DFT results

## ordered ScSbSe1.5S0.5Te, nanosheet
DFT-LDA results
remark: doubtful: it includes the strain energy of another functional's geometry
ΔE_mix vs. isostructural 2D ScSbSe2Te and 2D ScSbS2Te: -16.18 meV/atom

## ordered ScSbSe0.5S1.5Te, nanosheet
DFT (PBE) results
ΔE_mix vs. isostructural 2D ScSbSe2Te and 2D ScSbS2Te: -16.28 meV/atom